Calculated properties

| Compound | Symmetry | System | Theory | Remark | Result |
|---|---|---|---|---|---|
| beta-ZrSi | Cmcm, no. 63 | hafnium-for-zirconium substitution, sublattice concentration 1/12 | r²SCAN+SOC | - | electronic DOS in a window of about ±0.4 eV centered on the Fermi energy 0.316 states/eV per atom |
| ZnGa4Al5 | P2/m | (110) surface, 6.1 Å film | HSE06 | doubtful: it includes the strain energy of another functional's geometry | γ_surf 0.7 J/m^2 |
| Ga4PdPt3Y2 | C222, no. 21 | germanium-for-gallium substitution (site 2 of 3), sublattice concentration 1/12 | r2SCAN | - | a-axis length 5.854 Å; b 5.880 Å; unit-cell parameter c 10.63 Å; mean distance between the dopant and its 4 nearest neighbours 2.522 Å; ΔV_atom/V_atom 0.036 % |
| UO2F2 | - | two-dimensional (2D) nanosheet | PBEsol | - | conduction band minimum below the vacuum level 6.5 eV |
| SnGeTe2 | R3m, no. 160 | two-dimensional (2D) nanosheet, 1L | TASK | doubtful | conduction band minimum below the vacuum level 3.8 eV |
| ZrS2I2 | P-1, no. 2 | two-dimensional (2D) nanosheet, 1L | LDA | doubtful: it includes the strain energy of another functional's geometry | enthalpy of formation -1.3 eV atom⁻¹ |
| Ti6TeSe | Pm-3, no. 200 | - | LDA+SOC | - | electronic DOS in a window of about ±0.4 eV centered on the Fermi energy 1.373 states/eV per atom |
| (110) Au4Er surface | I4/m, no. 87 | film thickness 4.7 Å | BEEF-vdW | doubtful: it includes the strain energy of another functional's geometry | γ_surf 0.6 J/m^2 |
| (100) ZnCdSe2 surface | Pmn2_1, no. 31 | film thickness 6.2 Å | r2SCAN | - | conduction band minimum below the vacuum level 3.7 eV |
| (110) Mn3Cd2O8 surface | C2/m, no. 12 | film thickness 5.0 Å | HSE06 | not the ground state | magnetic moment per atom 0.7 μ_B/atom |
| BaOsF6 | R-3 | (11-20) surface, 3.7 Å film | PBEsol | - | conduction band minimum below the vacuum level 4.8 eV |
| CoRhAs2P2 | Pc | - | MACE-MPA-0 (machine-learned potential) | - | enthalpy of formation -0.5 eV atom⁻¹ |
| NbAgS3 | Cmcm, no. 63 | - | SG4 | - | electronic DOS in a window of about ±0.4 eV centered on the Fermi energy 0.103 states/eV per atom |
| ZrSc2Ba3O9 | P-3m1, no. 164 | neutral oxygen self-interstitial, relative to the pure elements, supercell of 30 atoms | OFR2 | doubtful: it includes the strain energy of another functional's geometry | defect formation enthalpy ΔH_f 0.5 eV |
| (110) CuScY surface | I4mm, no. 107 | film thickness 14.1 Å | r2SCAN | - | γ_surf 1.1 J/m^2 |
| Ru4SeCl9Br2 | P1 | middle pair | r²SCAN+D3(BJ) | - | electronic DOS in a window of about ±0.4 eV centered on the Fermi energy 0.624 states/eV per atom |